[RPBE//rev-vdW-DF2] SiI2(a) → SiI(a) + I(a) on CoSi2(110)-Co/Si (remark: not checked against measurements; an adsorbate has partly split): ΔrE for separately adsorbed species = -0.71 eV
[r²SCAN+rVV10//rev-vdW-DF2] surface reaction HF(ads) → F(ads) + H(ads) on Pt(111) (remark: not checked against measurements): ΔrE for separately adsorbed species = 0.30 eV
[RPBE//rev-vdW-DF2] the reaction N2H4* → 2 NH2* on Mo(321) precovered with 1.2 PhEt per nm², 1.67 nm² cell, PhEt: ethylbenzene (remark: not checked against measurements): ΔrE for separately adsorbed species = -3.76 eV
[rev-vdW-DF2] dissociation of adsorbed SiI2 into adsorbed SiI and I on Mo/Si-terminated tetragonal MoSi2(110) (remark: not checked against measurements): ΔrE for separately adsorbed species = -0.23 eV